hafnon (hafnium silicate), phosphorus–hydrogen defect pair (P_Si–H_i), ground-state structure at each charge state q by HSE06 hybrid DFT (remark: the pair may not be bound; not checked against measurements) → E_f(strained) − E_f(unstrained) for q = +2 at E_F = E_VBM, hydrostatic ΔV/V_0 = -1.5% 28 meV, E_f(strained) − E_f(unstrained) for q = +2 at E_F = E_VBM, hydrostatic ΔV/V_0 = +1.5% -28 meV, ΔE_form (-2% biaxial strain, (001) plane, q = +2, E_F at VBM) 102 meV, ΔE_form (+2% biaxial strain, (001) plane, q = +2, E_F at VBM) -111 meV, E_form(ε = -1%) − E_form(ε = 0), uniaxial σ ∥ [100], q = +2, E_F = E_V, lowest-energy orientation -5 meV, E_form(ε = +1%) − E_form(ε = 0), uniaxial σ ∥ [100], q = +2, E_F = E_V, lowest-energy orientation -61 meV
hydroxylated h-La2O3(0001) (10.0 OH nm⁻²), band of the bend of OH bonded to three La (the 3rd highest in wavenumber of 6 such; one mode per cell), cell covering 1.2 square nanometres by rev-vdW-DF2 (remark: such values missed their lab check in r2SCAN+rVV10; one of several forms of this termination) → harm. freq. 738 cm-1
monoclinic hafnium oxide in #14, silicon–nitrogen defect pair (Si_Hf–N_i), ground-state structure at each charge state q by r2SCAN meta-GGA (remark: not checked against measurements) → relaxation volume in charge state -1 with the Fermi level at the valence band maximum 11.0 Å^3, Ω_rel for q = -1 with E_F at the conduction-band minimum 10.2 Å^3, strain derivative of the defect formation energy, dE_f/dε, for biaxial tension in the (001) plane, q = -1, E_F at the VBM -146 meV/%, slope of defect formation energy vs. tensile strain, uniaxial stress along [100], charge -1, Fermi level at the valence band edge -96 meV/%
reaction tmeda* → CH3N(CH3)CH2CHN(CH3)CH3* + H* on Si-terminated NiSi2(111), tmeda: tetramethylethylenediamine by rev-vdW-DF2 (remark: this method missed its lab check; the barrier may be too low, as DFT didn't follow the whole path) → barrier height from the adsorbed reactant to the transition state 1.57 eV, apparent activation barrier, referenced to the gas-phase reactant 0.05 eV
O_i in a-In-Ga-Zn-O (In:Ga:Zn = 10:1:1), charge 0, as a peroxide ion, with O bonded to Ga at 1.86 Å, In at 2.40 Å, and O bonded to Zn at 2.19 Å, In at 2.20 Å, In at 2.22 Å by r2SCAN meta-GGA (remark: a learned potential made the glass) → O–O bond length 1.486 angstrom, highest harmonic vibrational frequency of the defect atoms (host fixed) 886 cm-1, average net Bader charge on that O -0.72 e
pristine (-111) facet of m-ZrO2, surface Zr atom (bonded to 7 O; 1.4 Å below the surface's top heavy atom; one of 3 alike) by HSE06 ΔSCF on r2SCAN+rVV10 geometries (remark: its lab check passed, but had no case like this; its calibration, in a metal, may not carry over; less sure for a transition metal in a compound) → Zr 3d5/2 XPS binding energy on the vacuum scale with single-line experimental calibration 186.52 eV
amorphous SiO2 film surface with an areal OH density of 4.1/nm², reaction C3H9OSi* + H* → C3H10OSi at a full inhibitor layer of (dimethylamino)trimethylsilane (bound by SiMe3(NMe2) + H* → SiC3H9* + C2H7N; 2.8 per nm²), cell footprint 1.45 nm² by transition-state theory on r2SCAN+rVV10 (remark: this method missed its lab check on layers' densities and losses; a lower path may exist; an unconfirmed saddle; one patch of a glass that a learned potential made; the loss may only thin the layer; the slab has a lower form; with estimated vibrations) → common logarithm of the net per-site reaction rate in s⁻¹ at 150 °C, competition from other reactions ignored -5.6, common logarithm of the net per-site reaction rate in s⁻¹ at 250 °C, competition from other reactions ignored -1.4, common logarithm of the net per-site reaction rate in s⁻¹ at 350 °C, competition from other reactions ignored 1.1, common logarithm of the net per-site reaction rate in s⁻¹ at 450 °C, competition from other reactions ignored 2.8
rhodium in #225, isolated 0.44 nm thick (111) slab, conduction along [10-1] at 300 K, 2 atomic planes thick by RPBE on rescaled r2SCAN geometries (remark: not checked against measurements; the relaxation wasn't fully converged) → ballistic-limit G/W (chemical potential shift Δμ = -0.2 eV) 11.9 G₀/nm, ballistic-limit G/W (chemical potential shift Δμ = -0.1 eV) 11.8 G₀/nm, ballistic-limit G/W (chemical potential shift Δμ = +0.1 eV) 11.3 G₀/nm, ballistic-limit G/W (chemical potential shift Δμ = +0.2 eV) 11.6 G₀/nm
otherwise H-covered Ge (001)-2×1 surface with −1.5% in-plane lattice strain, reaction Cl* + H* → HCl(g) (recombinative desorption) at the two atoms of one dimer (Ge-Cl and Ge-H), cell cross-section 2.48 nm² parallel to the surface by rev-vdW-DF2//r2SCAN+rVV10 (remark: r2SCAN+rVV10 missed its lab check on barriers) → energy barrier 1.48 eV, backward barrier from the adsorbed products 0.03 eV, energetic span δE, max(E_j − E_i) with state j after state i, desorption included 1.70 eV
layered hexagonal ZnO constrained to remain unbuckled with Mg/(total cations) = 50% and the dopants filling entire cation rows along the c direction, Zn24Mg24O48 cell at its equilibrium lattice parameters by DFT (PBEsol) (remark: not checked against measurements) → a-axis length 3.467 angstrom, c 4.292 angstrom
Ir in Fm-3m, free-standing 0.84 nm diameter [100] nanowire, 15 atoms per repeat, 300 K, current along the wire by RPBE on rescaled r2SCAN geometries (remark: not checked against measurements; the relaxation wasn't fully converged; functionals differ widely on its moments) → Sharvin conductance 8.75 G₀, area-normalized ballistic conductance 1.20 ×10¹⁵ S/m², per-area ballistic conductance ratio (G/A)/(G/A)_bulk 0.595, bulk-normalized conductivity (CRTA, same τ as bulk) 0.196, percentage of ballistic conductance carried by majority-spin electrons 48 %
Mg-doped InP (F-43m, 6.1×10²⁰ cm⁻³, 3.12% of In sites substituted), periodic doping, neutral charge state, lattice vectors held at pristine r2SCAN+rVV10 values, SOC off by TASK on r2SCAN geometries (remark: not checked against measurements) → ε_v − ε_F for the undoped host with a jellium background at matched hole concentration 0.182 eV
pristine Mo(110), surface Mo atom (bonded to 14 Mo; 2.1 Å below the surface's top heavy atom; one of 16 alike) by r2SCAN+rVV10 → shortest Mo–Mo bond 2.65 angstrom, largest bonded Mo–Mo distance 3.15 angstrom
the aqueous equilibrium [TaO(OH)4(H2O)]⁻ + H2O2 ⇌ [Ta(O2)(OH)4(H2O)]⁻ + H2O, ligand, in any protonation state: peroxide by ωB97M-V/SMD//B3LYP-D4 with no outer waters (remark: not checked against measurements, and ωB97M-V/SMD's mean absolute error on binding constants is 8.1 log units) → base-10 logarithm of the equilibrium constant at 25 °C 5.7, standard free energy of reaction (ΔG°_r, 25 °C) -32.7 kJ mol⁻¹
Si(100)-(2×1), with one H on each dimer atom, reaction BuPO3H2 → O2P(OH)Bu* + H* (by O-H scission, opening one of the surface's Si-Si bonds; BuPO3H2 = butylphosphonic acid), 1.18 nm² cell, gas at 10 Pa by transition-state theory on rev-vdW-DF2//r2SCAN+rVV10 (remark: this method missed its lab check on sticking probabilities; a lower path may exist; with estimated vibrations) → base-10 logarithm of the unimolecular rate constant from the adsorbed state in s⁻¹ at 250 °C 2.0
interstitial O in amorphous In-Zn oxide (In:Zn = 2:1), at a site where it rests at charge 0 as a peroxide ion, with O bonded to Zn at 2.08 Å, In at 2.18 Å, In at 2.44 Å, and O bonded to In at 2.26 Å, In at 2.27 Å, Fermi level at the conduction band minimum, against ½O2 by DD-PBE0 (remark: a learned potential made the glass; not checked against measurements, and a related check on crystals missed; one site in one model; includes a lasting rearrangement of the glass) → formation energy in charge state -2 -0.98 eV
C54 titanium disilicide in #70 by RPBE//rev-vdW-DF2 → ΔH_f(298 K), harmonic approximation -0.523 eV/atom
loss of NCO from SiF(NCO) to give SiF in the gas phase by PBE0-D3(BJ)//ωB97X-D3(BJ) (remark: not checked against measurements) → BDE at 0 K 4.86 eV
reduced-density amorphous InGaZnO4 (ρ = 5.24 g cm⁻³), O atom (bonded to 2 In and 1 Ga; 2.98 Å from the defect) at an O vacancy holding one H (charge +1; as H on metal; the missing O was bonded to 2 In and 2 Zn; nearest metals In at 2.2 Å, Zn at 2.3 Å, Zn at 3.2 Å, In at 3.3 Å and Ga at 3.5 Å) by LAK on r2SCAN geometries (remark: such values missed their lab check; a learned potential made the glass; includes a lasting rearrangement of the glass) → NQCC C_Q for ¹⁷O 4.98 MHz
clean TiN(100), reaction Ru(EtCp)(dmpd) → Ru(EtCp)* + dmpd* (Ru(EtCp)(dmpd) = (2,4-dimethylpentadienyl)(ethylcyclopentadienyl)ruthenium) at a full inhibitor layer of butylphosphonic acid (bound by BuPO3H2 → PC4H10O3* + ½ H2; 5.6 per nm²), supercell area 1.78 nm², p_gas = 10 Pa by transition-state theory on rev-vdW-DF2//r2SCAN+rVV10 (remark: not checked against measurements; a structure isn't fully relaxed; a surface atom is drawn up, over an unknown barrier; from a constrained structure, not a true saddle; its electronic state is in doubt; the final products' energy is unknown; with estimated vibrations) → common logarithm of the net per-site reaction rate in s⁻¹ at 150 °C, competition from other reactions ignored -131.3, common logarithm of the net per-site reaction rate in s⁻¹ at 250 °C, competition from other reactions ignored -106.5, common logarithm of the net per-site reaction rate in s⁻¹ at 350 °C, competition from other reactions ignored -89.6
BCl⁻ + NH2 channel of dissociative attachment to BCl(NH2) in the gas phase by PBE0-D3(BJ)//ωB97X-D3(BJ) (remark: not checked against measurements) → 0 K thermochemical threshold energy 4.20 eV
Y–Tc pair (neutral atoms, isolated), lowest-lying state found, central collision (b = 0), energy in the centre-of-mass frame by scalar-relativistic r2SCAN (remark: not checked against measurements; r2SCAN's free Tc atom has a configuration that isn't the lowest in CCSD(T)) → minimum internuclear distance at a collision energy of 1 eV 1.713 angstrom, minimum internuclear distance at a collision energy of 3 eV 1.652 angstrom, minimum internuclear distance at a collision energy of 10 eV 1.522 angstrom, minimum internuclear distance at a collision energy of 30 eV 1.350 angstrom, minimum internuclear distance at a collision energy of 100 eV 1.121 angstrom, minimum internuclear distance at a collision energy of 300 eV 0.904 angstrom
substitutional Mo at a top-layer Si site of the Si-terminated NbSi2(10-12) surface, Mo shifts off the site during geometry optimization by r2SCAN+rVV10 on rescaled rev-vdW-DF2 geometries (remark: the same calculation in rev-vdW-DF2 missed its lab check on pure metals) → ΔE_sub (Mo from Mo(s), Si to Si(s)) 2.58 eV, E_seg (vs. equivalent site 4.1 Å deep, negative when this site is preferred) 0.26 eV
Langmuir–Hinshelwood reaction between Si3H8* and I* giving SiH3SiH2SiH2* and HI* on Si-terminated TiSi(210) (axis convention b < c < a) by optB88-vdW//rev-vdW-DF2 (remark: not checked against measurements; an adsorbate has partly split) → reaction energy for separately adsorbed reactants and products 0.92 eV
amorphous oxide of Ga and Zn in the atomic ratio 1:5, O atom (neighbours Zn at 1.81 Å (which has 3 O), Zn at 1.98 Å (4 O), Zn at 2.01 Å (4 O); 3.54 Å from the defect) at interstitial H (charge -1; as H on metal; nearest metals Zn at 1.6 Å, Zn at 1.8 Å, Zn at 2.6 Å, Ga at 2.9 Å and Zn at 3.2 Å) by r2SCAN ΔSCF (remark: not checked against measurements; a learned potential made the glass; usually not the lowest form at this charge; without the cell's charged background, about 0.2 eV higher per unit of positive charge) → XPS chemical shift ΔE_b of the O 1s level relative to its mean in the defect-free film -0.32 eV
non-crystalline In–Ga–Zn oxide with [In]:[Ga]:[Zn] = 3:1:2, O atom (bonded to 4 In and 1 Zn at 2.11 to 2.49 Å), non-defective cell, melt-quench realization 6 by r2SCAN meta-GGA (remark: such values missed their lab check; a learned potential made the glass; the sign means little, as η is near 1) → NQCC C_Q for ¹⁷O -2.10 MHz, electric-field-gradient (EFG) asymmetry η 0.92
bare Mo(110) surface relative to amorphous SiO2 with 4.1 OH nm⁻², initial uptake of tricarbonyl(trimethylenemethane)ruthenium with no inhibitor, precursor gas at 10 Pa by transition-state theory on rev-vdW-DF2//r2SCAN+rVV10 (no better than guessing on published processes) (remark: this method missed its lab check on sticking probabilities; first steps on ideal surfaces, not a film's selectivity; one patch of a glass that a learned potential made; the reference surface relaxed to a lower form; the slab has a lower form; this approach missed its lab check on selectivity; uptake on Mo(110) may be too high) → decadic logarithm of the uptake rate ratio r(Mo(110))/r(SiO2) at 150 °C 8.7
wurtzite cadmium sulfide, tungsten incorporated on the cadmium sublattice by r2SCAN+rVV10 (remark: this charge state isn't settled) → Bader charge of the W atom in charge state +1 1.46 e
wurtzite zinc oxide, copper–fluorine defect pair (Cu_Zn–F_O), charge +1, spin 1/2, about Cs symmetry, nucleus: Zn with 4 O at 1.96 to 1.97 Å, 3.32 Å from the atom with the most spin, mean of 2 alike by HSE06 hybrid DFT → C_Q(⁶⁷Zn) 3.41 MHz, EFG asymmetry (V_xx − V_yy)/V_zz 0.77, atomic spin population (Voronoi partitioning) 0.000 electrons, d contribution to the site's PAW-sphere spin magnetisation 0.001 electrons
Ti2N in P42/mnm, O trapped at a vacancy of N, O next to 6 Ti by r2SCAN meta-GGA → Bader charge on O -1.51 e, V_Bader(O) 9.9 Å^3
Ni(C2H7NO)(H2O)4²⁺ (aq), octahedral, triplet, ligand bound by 1 alcohol OH and 1 amine N, protonated at coordinated alcohol O; ligand, in any protonation state: ethanolamine by ωB97M-V/SMD//B3LYP-D4 with no outer waters → highest occupied orbital eigenvalue ε_H -10.187 eV, LUMO level (possibly a diffuse orbital) 0.456 eV, solvation energy ΔE_solv in implicit solvent -862.9 kJ mol⁻¹, electric dipole moment with respect to the center of mass 2.81 D
non-crystalline In2O3, In atom (bonded to 6 O at 2.03 to 2.36 Å), non-defective cell, melt-quench realization 1 by HSE06 on r2SCAN geometries (remark: such values missed their lab check, which had only other elements; a learned potential made the glass) → ¹¹⁵In quadrupole coupling C_Q (eQV_zz/h) -291 MHz